DFT results

HgZn2Te3 (Cm) / SCAN+rVV10 / theoretical widest gap near the Fermi level: 0.552 eV / theoretical gap between filled and empty levels: 0.552 eV
HfZrS4 (C2/c), sheet, 1 layer / rVV10 / cleavage energy: 0.37 J/m²
L10 TaIr (110), 10.1-Å-thick slab / mBEEF / density of states within about 0.2 eV of the Fermi level: 1.041 states/eV per atom
Co2Ag2Cu (001) (No. 12), 16.6-Å-thick slab / optPBE-vdW / work function: 4.60 eV
Gd3CuO6 (No. 2) / PBEsol / magnetic moment: 2.10 μB per atom
Mg2Cd3S2Se3 (No. 8), Cu atom occupying a Mg lattice site (next to 1 S and 3 Se), substituted fraction x = 1/6 / r2SCAN+D3(BJ) / net spin moment of the cell: 0.922 μB / largest spin moment on one atom: 0.338 μB
Mo4MgAl19 (No. 1), middle pair / r2SCAN+SOC / density of states within about 0.4 eV of the Fermi level: 0.212 states/eV per atom
Cd4STe3 (No. 25), Bi atom occupying a Te lattice site (site 2 of 2), substituted fraction x = 1/12 / PET-OMAD-S+D3(BJ) (machine-learned potential) / substitution energy: 1.73 eV
RbScGeBr6 (No. 149) / PET-MAD-S 1.6+D3(BJ) (machine-learned potential) / elastic constant C44: 7.03 GPa / Poisson's ratio (Hill average): 0.332 / longitudinal speed of sound in a polycrystal: 2.454 km/s / transverse speed of sound in a polycrystal: 1.232 km/s / elastic Debye temperature: 124.9 K
HfGe2BiO8 (I-4m2), (100) surface, 3.4 Å film / LDA (remark: doubtful: it includes the strain energy of another functional's geometry) / surface energy: 1.05 J/m²
Zn2SeTe (P3m1), neutral Te vacancy (site 3 of 4), 48-atom cell, from the pure elements / r2SCAN / formation energy: 3.48 eV
NaNiO6I (No. 149), neutral vacancy on the O sublattice, supercell of 27 atoms / r2SCAN / largest shift of a host atom: 0.165 Å
Ba2Cu2Cd2S5 (100) (No. 12), 19.9-Å-thick slab / HSE06 / surface energy: 0.45 J/m²
WMo3Se3Te5 (No. 1), Br atom occupying a Te lattice site (site 2 of 5), substituted fraction x = 1/10 / RS-DDH / theoretical widest gap near the Fermi level: 0.432 eV / theoretical gap between filled and empty levels: 0.000 eV / net spin moment of the cell: 1 μB / largest spin moment on one atom: 0.311 μB
1T-NbTe2 (P-3m1) / rVV10 / formation energy: -0.35 eV per atom
La3RhAl3Ge2 (No. 157), neutral Al on the Ge site, 27-atom host supercell, chemical potentials taken from the elemental phases / PET-MAD-S 1.6 (machine-learned potential) / formation energy: 1.11 eV